Simulation summary

When Ta2NbMoTe8 in Imm2 is calculated with r2SCAN+rVV10, the closest Mo–Te contact distance is 2.73 Å, the closest Nb–Te contact distance is 2.79 Å and the closest Ta–Te contact distance is 2.79 Å.
When rhombohedral VK₂CsCl₆ in No. 146 is calculated with r2SCAN+U+rVV10, the average volume per atom is 32.0 Å3/atom.
When rhombohedral Ru₃MnY₂ in No. 166 is calculated with r2SCAN, the mean net atomic charge of Y from Bader analysis is 1.56 e, the mean net atomic charge of Mn from Bader analysis is 0.15 e and the mean net atomic charge of Ru from Bader analysis is -1.09 e.
We ran r2SCAN+U on trigonal CrInTeO₆ in No. 163 and found that its O NQCC (absolute value) is 6.64 MHz and its highest O NQR frequency is 1.78 MHz.
We ran r2SCAN on Sn-119 Mossbauer data on trigonal SnNaRbF₆ in No. 163 and found that its isomer shift at Sn nuclei (CaSnO₃ or SnO₂ standard) is -0.26 mm/s, its electric quadrupole splitting at the tin nucleus is -0.14 mm/s, its electric field gradient V_zz at Sn is 1.66 ×10²¹ V/m² and its tin electric field gradient (EFG) asymmetry parameter is 0.00.
When hexagonal Au₂Ni₃Sr in No. 191 is calculated with r2SCAN, the plasma frequency is 4.06 eV, the rms Fermi velocity ⟨v_F²⟩^(1/2) is 3.95 ×10⁵ m/s, the resistivity–mean free path product (ρλ) is 15.3 ×10⁻¹⁶ Ω m², the ħω_p,min is 3.48 eV, the largest principal value of ω_p is 5.01 eV and the resistivity–mean free path product along the best axis is 11.1 ×10⁻¹⁶ Ω m².
We ran r2SCAN on triclinic ZrHfO₄ in No. 2 and found that its stiffness matrix element C11 is 332 GPa, its stiffness matrix element C12 is 177 GPa, its stiffness matrix element C13 is 92.8 GPa, its stiffness matrix element C22 is 413 GPa, its stiffness matrix element C23 is 168 GPa and its stiffness matrix element C33 is 265 GPa.
We ran r2SCAN on rhombohedral RaAmC₂O₆F in No. 166 and found that its closest C–O contact distance is 1.28 Å, its closest Am–F contact distance is 2.34 Å and its closest Ra–O contact distance is 2.91 Å.